[SevenNet-0 (machine-learned potential)] triclinic Ge1 O8 Si1 Sn2 in P1: K_0 = 22 GPa
[PBEsol] tetragonal In1 N2 Sc1 in P4/mmm: K_0 = 196 GPa
[PET-OMat-S (machine-learned potential)] trigonal LiNbO₃: K_0 = 106 GPa [experiment: bulk modulus 112 GPa]
[SevenNet-l3i5 (machine-learned potential)] rhombohedral Ag1 Bi2 Li1 O6 in R3: K_0 = 65 GPa
[PBEsol+D3] hexagonal Br1 Cl2 Na3 in P-6m2: K_0 = 25 GPa
[Stillinger-Weber (force field)] rhombohedral Hg1 S1 Se1 Zn1 in R3m: K_0 = 71 GPa
[MACE-MPA-0 (machine-learned potential)] cubic Co1 Cu1 Fe4 O8 in F-43m: K_0 = 161 GPa
[PET-OMat-S (machine-learned potential)] monoclinic As2 Ga5 N2 P1 in Cm: K_0 = 89 GPa
[MACE-MPA-0 (machine-learned potential)] orthorhombic C4 Ge1 Si5 in Imm2: K_0 = 178 GPa
[SevenNet-0+D3(BJ) (machine-learned potential)] W3S4Se2 in Cm: K_0 = 70 GPa
[PBE] Li2TaNbO6 in Amm2: K_0 = 69 GPa
[PET-OMAD-S (machine-learned potential)] orthorhombic Hf1 Si2 Zr1 in Pmn2₁: K_0 = 140 GPa